First-principles data

A (110)-oriented film of gallium arsenide (GaAs) (ca. 8 Å thick, outermost arsenic exchanged for nitrogen) was studied in DFT (PBEsol), where its CBM depth below vacuum equals 4.95 eV.

Substitutional Zn on the Cu site (Zn_Cu) in Au₂Cu (#164) (1 in every 9 substituted) was studied in DFT (PBE), where its unit-cell edge length a equals 2.895 Å, its unit-cell edge length c equals 6.742 Å, its average distance from the dopant site to its 12 nearest neighbors equals 2.817 Å and its change in average atomic volume equals 0.441 %.

Au₃NbSe₂S₂ (#35) was studied in DFT (PBE) (remark: doubtful), where its orientationally averaged electronic relative permittivity εr,∞ equals 7.931.

A nanosheet of rhombohedral bismuth selenide (layer count 3) was studied in PBE+D3(BJ), where its cleaving energy equals 0.41 J/m².

Within DFT (PBEsol), Ca₆Pb₂NSe (#225) (remark: doubtful) is found to have a DOS near EF (about ±0.4 eV) of 0.350 states/eV per atom.

Within DFT (PBE), a neutral interstitial Li atom (Liᵢ) in rocksalt lead selenide (#225) (32 atoms/cell) is found to have a calculated maximum bandgap in the neighbourhood of the Fermi energy of 0.310 eV and a calculated occupied-unoccupied gap of 0.000 eV. When undoped PbSe (Fm-3m) is measured, the band gap is 0.27 eV (approximate).

Within r²SCAN+D3(BJ)-ATM, S substituting for N (site 1 of 2) in Sc5N4P (R-3m) (1 in 16) is found to have a DOS near EF (about ±0.4 eV) of 0.153 states/eV per atom.

Fe3Co2Al (P4/mmm) was studied in EAM (force field), where its wavenumber of the lowest-lying optical phonon at the Brillouin zone centre (negative if imaginary) equals 126.3 cm-1.

The (110) surface of CaF2-type platinum dialuminide (4.2 Å thin film) was studied in DFT (PBEsol), where its DOS near EF (about ±0.2 eV) equals 0.796 states/eV per atom.

Within DFT-LDA, a neutral Ru-on-Mn antisite in MnRu3 (P63/mmc) (24-atom cell) is found to have a DOS near EF (about ±0.4 eV) of 0.881 states/eV per atom.

Within r2SCAN meta-GGA, SnGe₃ (#156) is found to have a unit-cell edge length a of 4.162 Å and a unit-cell edge length c of 6.881 Å.

Within DFT (PBE), the (112̄0) surface of GaBAs₂ (#156) (5.6 Å thin film) is found to have a calculated band-gap energy of 0.00 eV.

The (001) surface of Zr₂TiN₃ (#139) (13.5 Å thin film) was studied in r²SCAN+rVV10, where its DOS near EF (about ±0.2 eV) equals 0.364 states/eV per atom.

The (111) surface of Au₃Cu (#221) (6.9 Å thin film) was studied in DFT (PBEsol), where its nearest-neighbor distance averaged over all atoms equals 2.749 Å, its film thickness measured between the outermost atomic centers equals 4.646 Å and its minimum interatomic distance equals 2.711 Å.

silver bismuth sulfide (AgBiS₂) (#166) was studied in PBE0@PBE, where its calculated band-gap energy equals 1.74 eV. When AgBiS2 (cubic distorted rocksalt, Fm-3m) is measured, the optical gap is 0.9 eV (bulk).

The (001) surface of cadmium oxide (CdO) (#225) (4.8 Å thin film) was studied in optB86b-vdW (remark: doubtful), where its vacuum work function equals 5.23 eV.

hexagonal ditantalum nitride (#162) was studied in r2SCAN meta-GGA, where its calculated band-gap energy equals 0.00 eV. In experiments on Ta2N (hexagonal, P63/mmc), the band gap is 0 eV (metallic, no gap).

Within r²SCAN+D3(BJ), a neutral P vacancy (V_P) (site 1 of 4) in Al₅P₄As (#160) (30-atom supercell, referenced to the pure elements) (remark: doubtful: it includes the strain energy of another functional's geometry) is found to have a formation enthalpy of 4.94 eV.

Within AM05, a neutral Ga vacancy (site 1 of 2) in β-Ga2Se3 (Cc) (30-atom cell) (remark: doubtful: the moment doesn't fit the electron count, so bands are partly filled on this k-mesh) is found to have a M_tot per cell of 0.794 Bohr magnetons and a highest spin moment of any atom of 0.191 Bohr magnetons.

Zn₂Ni₂TiSiO₈ (#44) was studied in r²SCAN+rVV10, where its volume equals 9.9 A^3/atom.

Within DFT-LDA, a nanosheet of P-gold(I) bromide (layer count 2) is found to have a calculated smallest valence-to-conduction band gap at the same k-point of 1.645 eV.

Within DFT-LDA, a neutral Se self-interstitial (Seᵢ) in 1T-titanium diselenide (27-atom supercell, Ti-rich conditions) (remark: doubtful: it includes the strain energy of another functional's geometry) is found to have a formation enthalpy of 3.94 eV.

Within DFT (PBE), substitutional Ti on the Zr site (Ti_Zr) in AuBe5-type ZrNi₅ (#216) (1 in every 4 substituted) is found to have a substitution energy of 0.63 eV.

Within PBE+D3(BJ), a (010)-oriented film of MgZn₂S₃ (parent-cubic {110} orientation, thickness of about 12 Å, with replacement of the outermost sulfur by selenium) is found to have a CBM depth below vacuum of 3.30 eV.